First-principles data

When an O atom (neighbours Zn at 1.94 Å (which has 4 O), Zn at 1.95 Å (4 O), Zn at 2.06 Å (5 O), In at 2.51 Å (6 O); 3.32 Å from the defect) at an O vacancy (charge 0; the missing O was bonded to 2 In and 2 Zn; nearest metals In at 1.7 Å, Zn at 1.8 Å, In at 2.4 Å, Ga at 3.0 Å and Zn at 3.5 Å) in amorphous InGaZnO4 is calculated with r2SCAN (remark: not checked against measurements; a learned potential made the glass; includes a lasting rearrangement of the glass; with the core hole its sign may differ), the O 1s XPS binding energy shift (initial-state approximation) referenced to the mean of all O sites in the defect-free film is -0.40 eV and the O 1s binding energy shift in the initial-state approximation, relative to the same atom without the defect is -0.68 eV.